Rh growth on Rh(111) by thermal ALD with sequential exposures to Rh(hexafluoroacetylacetonate)(CO)₂ and N₂H₄, doses: 10 Pa for 2 s then 100 Pa for 10 s, with 5 s purges, hfac: hexafluoroacetylacetonate by a mean-field microkinetic model on optB88-vdW//rev-vdW-DF2 (worse than guessing on published processes) (remark: this model missed its lab check; the model has no sink for the precursor's carbon, so any that stays limits growth; no growth of Rh, with solid C favoured; that may be false, as this functional puts deposition too far uphill; may be a numerical spike; a gap in growth may be false, as a full layer can jam in the model) → net Rh growth per cycle (200 °C) 0.050 atoms/nm²
AB-type thermal ALD process (A = RhCl₃, B = SiH₃CH₃) for RhSi on Si-terminated RhSi(011) in the MnP structure (lattice constants b < a < c), doses: 10 Pa for 2 s then 100 Pa for 10 s, with 5 s purges by a mean-field microkinetic model on RPBE//rev-vdW-DF2 (worse than guessing on published processes) (remark: this model missed its lab check; growth from the precursor alone may be false; saturation is unsure, as dense layers rebuild the surface; unlimited, CVD-like growth from an endless supply of gas, off the film's composition) → net Rh growth per cycle (200 °C) 830 atoms/nm², net Si growth per cycle (200 °C) 16 atoms/nm², net Rh growth per cycle (300 °C) 10000 atoms/nm², net Si growth per cycle (300 °C) 120 atoms/nm², net Rh growth per cycle (400 °C) 28000 atoms/nm², net Si growth per cycle (400 °C) 280 atoms/nm²